At the PET-OMat-S (machine-learned potential) level, ordered Hg0.6Zn0.4Te (Cm) shows a lowest optical phonon at the zone centre (negative if imaginary) of 23.80 cm⁻¹.
At the GGA-PBEsol level, C15 UIr2 shows a lowest optical phonon at the zone centre (negative if imaginary) of -40.18 cm⁻¹.
At the GGA-PBEsol level, Sr2MgAl7 (P-4m2) shows a lowest optical phonon at the zone centre (negative if imaginary) of 58.70 cm⁻¹.
At the rVV10 level, C10H6Tl2F4N4 (C2/m) (at 1 GPa) shows a lowest optical phonon at the zone centre (negative if imaginary) of 14.76 cm⁻¹.
According to PET-OMat-S (machine-learned potential), Ti5Cu3Pt2 (P3m1) has a lowest optical phonon at the zone centre (negative if imaginary) of 26.74 cm⁻¹.
According to PET-OMAD-S (machine-learned potential), Pb3Zn3SeTe5 (P2/m) has a lowest optical phonon at the zone centre (negative if imaginary) of -88.22 cm⁻¹.
According to PET-OMat-S (machine-learned potential), Y2Mn3CoSn4 (P-4m2) has a lowest optical phonon at the zone centre (negative if imaginary) of -37.36 cm⁻¹.
According to rev-vdW-DF2, HfZrS3Se (Pm) has a lowest optical phonon at the zone centre (negative if imaginary) of 64.43 cm⁻¹.
At the GGA-PBEsol level, Co4MgIn3 (P4/mmm) shows a lowest optical phonon at the zone centre (negative if imaginary) of 79.38 cm⁻¹.
According to PET-MAD-S 1.6 (machine-learned potential), KHgBr3 (Pm-3m) has a lowest optical phonon at the zone centre (negative if imaginary) of 12.43 cm⁻¹.
According to SevenNet-l3i5+D3(BJ) (machine-learned potential), LuScO3 (R3m) has a lowest optical phonon at the zone centre (negative if imaginary) of 114.4 cm⁻¹.
At the PET-OMat-S (machine-learned potential) level, CoNi2PdGe4 (Pm) shows a lowest optical phonon at the zone centre (negative if imaginary) of 95.34 cm⁻¹.
At the LDA+U level, UBi2O6 (P-3m1) shows a lowest optical phonon at the zone centre (negative if imaginary) of 58.93 cm⁻¹, a mean electronic relative permittivity of 7.309 and a long-wavelength refractive index (mean over directions) of 2.703.
At the PET-MAD-S 1.6 (machine-learned potential) level, La6CuPdAl6Si4 (P-62m) shows a lowest optical phonon at the zone centre (negative if imaginary) of 67.66 cm⁻¹.
According to vdW-DF-cx, tetragonal CHN (I4mm) (at 2 GPa) has a lowest optical phonon at the zone centre (negative if imaginary) of 284.4 cm⁻¹.
According to MACE-MPA-0 (machine-learned potential), TiV5Mo2 (I4/mmm) has a lowest optical phonon at the zone centre (negative if imaginary) of 163.8 cm⁻¹.
According to r²SCAN, ordered Ta0.5Nb0.5Mo (Pmmm) has a lowest optical phonon at the zone centre (negative if imaginary) of 154.7 cm⁻¹.
At the MACE-MPA-0 (machine-learned potential) level, Ba2HfNbSe6 (P4/mmm) shows a lowest optical phonon at the zone centre (negative if imaginary) of -73.43 cm⁻¹.
At the optB86b-vdW level, MgIrLi2 (P4/mmm) shows a lowest optical phonon at the zone centre (negative if imaginary) of 163.6 cm⁻¹.
According to EAM (force field), TaFe4Au (F-43m) has a lowest optical phonon at the zone centre (negative if imaginary) of 114.4 cm⁻¹.
According to PET-OMAD-S (machine-learned potential), zinc-blende GaSb (F-43m) (-0.8% biaxial strain in the (001) plane) has a lowest optical phonon at the zone centre (negative if imaginary) of 216.2 cm⁻¹.
At the PET-OMat-S (machine-learned potential) level, RuIr3Ni4Ge4 (P3m1) shows a lowest optical phonon at the zone centre (negative if imaginary) of 36.10 cm⁻¹.
At the r²SCAN level, ZrVCu2Pb4 (P4mm) shows a lowest optical phonon at the zone centre (negative if imaginary) of 11.14 cm⁻¹.
According to MACE-MPA-0 (machine-learned potential), K2CaPbI6 (Fm-3m) has a lowest optical phonon at the zone centre (negative if imaginary) of -53.29 cm⁻¹.